First-principles data

r2SCAN gives Cu₂ScLuO₂Se₂ (P4mm) a calculated widest gap in the density of states around E_F of 1.586 eV and a calculated E_gap (HOMO-LUMO) of 1.586 eV. WC gives CdMgCa₄P₂As₂ (Cm) a calculated band gap of 1.25 eV. r²SCAN+D3(BJ) gives a neutral S vacancy (site 1 of 3) in Sb2SSeTe (P1) (30-atom cell) a mean outward relaxation of the nearest neighbours around the defect of -0.024 Å and a maximum atomic displacement in the host lattice of 0.329 Å. PBEsol predicts that SnGa₂Te (I4̄2d) has a formation enthalpy of -0.11 eV atom⁻¹.